{"formula": "nitrogen on the oxygen site near the interface of a-Al2O3 on a-InGaZnO4", "case": "6.5 Å into the amorphous InGaZnO4 from interface 1", "xc": "HISS", "remark": "one site in one model; a metastable level in HSE06; includes a wider rearrangement of the stack; its depth differs with its charge; the same calculation in HSE06 missed its lab check", "defect level (+4/+3) above EV of a-InGaZnO4 [eV]": 2.01}
{"formula": "O-site C with added H close to the a-SiO2/a-InGaZnO4 interface", "case": "2.5 Å into the amorphous InGaZnO4 from interface 2", "xc": "HISS", "remark": "one site in one model; a metastable level in HSE06; the glass itself may hold the carrier; includes a wider rearrangement of the stack; an unsure charge correction; its depth differs with its charge; the same calculation in HSE06 missed its lab check", "defect level (+2/+1) above EV of a-InGaZnO4 [eV]": 2.78}